Calculated properties

HSE06 on r2SCAN geometries gives a Ga atom (neighbours O at 1.97, 1.97, 2.00 and 2.16 Å; nearest metal Zn at 2.93 Å; 1.99 Å from the defect) with the most spin in its sphere at an O vacancy holding one H (charge 0; as H on metal; the missing O was bonded to 1 In, 1 Ga and 1 Zn; nearest metals Zn at 1.7 Å, Ga at 2.0 Å, In at 2.6 Å, Ga at 3.1 Å and Ga at 3.3 Å) in amorphous In-Ga-Zn oxide (In:Ga:Zn = 1:2:1) (remark: a learned potential made the glass; it may ionize in a larger cell; this form is never the stable one in HSE06) a l = 0 component of the spin population in the atom's PAW augmentation sphere of 0.168 electrons, a p-electron spin moment of the atom within its PAW sphere of 0.102 electrons and a l = 2 spin population in the atom's PAW augmentation sphere of 0.005 electrons.
r2SCAN on r2SCAN+rVV10 geometries gives a C atom (in C2H6Al; bonded to 3 H and Al; C-Al 2.00 Å) of the adsorbed product of the step O-H* + AlMe3 → O-AlMe2* + CH4 on hydroxylated (010) surface of β-Ga2O3 with OH densities of 5.8 nm⁻² (terminal) and 5.8 nm⁻² (bridging) (surface coverage 0.73 nm⁻²) (remark: the product may have lower forms) a C Bader charge (ground state) of -0.59 e, a Bader charge of C with the core hole (hole charge included) of -1.31 e and a ΔN_Bader of the adsorbate (core-hole state minus ground state, overestimates charge transfer) of 0.11.
HSE06 ΔSCF predicts that an O atom (bonded to 1 H at 0.98 Å and 2 Al at 1.82 to 1.91 Å; bonded to the added H; 1.8 Å into the amorphous Al2O3 from the interface) at an O vacancy with added 2 H (charge +4; 1.6 Å into the amorphous Al2O3 from the interface) in a stack of non-crystalline Al2O3 layer over a non-crystalline InGaZn4O7 underlayer (remark: atoms' shifts narrowly missed their lab check; one small model of the interface; includes a wider rearrangement of the stack; atoms move off their sites; the passivant doesn't stay bonded at the defect) has an O 1s BE shift (reference: mean peak position inside the amorphous Al2O3, defect absent) of 3.26 eV.
LAK on r2SCAN geometries predicts that an O atom (bonded to 1 In, 1 Ga and 2 Zn; 2.72 Å from the defect) at interstitial H (charge -1; as H on metal; nearest metals Zn at 1.7 Å, In at 1.9 Å, Zn at 2.2 Å, Zn at 3.3 Å and Zn at 3.3 Å) in amorphous InGaZnO_x (In/Ga/Zn molar ratio 5/1/6) (remark: such values missed their lab check; a learned potential made the glass; usually not the lowest form at this charge) has a C_Q(¹⁷O) of 3.29 MHz.